First-principles data

compound, symmetry, system, theory, remark, result
InNi₇O₁₂, Im3̄, -, PBEsol+DMFT, -, maximum long-time d-shell magnetic moment in the paramagnetic phase 1.117 Bohr magnetons; largest instantaneous d-shell moment m_inst 1.436 Bohr magnetons
SrVSbO6, P-1, P-1 order with 67% unlike pairs, r2SCAN0, -, calculated Eg 4.3 eV
Al₆As₃GaP₄, R3m, -, HSE06, -, lattice parameter a 3.930 Å; c lattice constant 67.36 Å; density 3.208 g/cm^3; mean NN distance 2.390 Å; shortest As–neighbor distance in the first coordination shell 2.424 Å; longest As–X distance (X = first-shell neighbor) 2.455 Å
Pb₄Si₃Sn₅, P3m1, -, PET-OMat-S (machine-learned potential), -, lowest optical phonon frequency at Γ (imaginary shown as negative) 17.07 cm-1
NiPdSn, P4/nmm, -, PBEsol, -, ΔEf -0.4 eV atom⁻¹
CaRhPtSi2, I-4m2, -, SevenNet-l3i5 (machine-learned potential), -, GH 38.41 GPa; polycrystalline Young's modulus (Hill) 104.2 GPa; C11 172.8 GPa; C12 88.32 GPa; C13 97.68 GPa; C33 172.7 GPa
Ga₂SSe₂, R3m, -, r2SCAN+rVV10, "doubtful: the cells may differ in a second way, such as a distortion that only some of them made, so their differences needn't come from the stated change", bulk modulus B0 40 GPa
C₁₈H₁₄O₂Se₂, P1̄, -1.5% biaxial strain in the (010) plane, SCAN+rVV10, -, calculated Eg 0.6 eV